Calculated properties

ZnAl2GeN4 (Pmn21), (120) surface by r²SCAN -> surface energy σ 2.12 J/m²
Ca₂In (Pnma, orthorhombic), (201) surface by r²SCAN -> surface energy σ 0.69 J/m²
ordered AgI₁.₅Cl₀.₅ (P1̄, triclinic), (001) surface by r²SCAN+rVV10 -> surface energy σ 0.19 J/m²
ThWB₄ (Cmmm, orthorhombic), (010) surface by r²SCAN -> surface energy σ 2.33 J/m²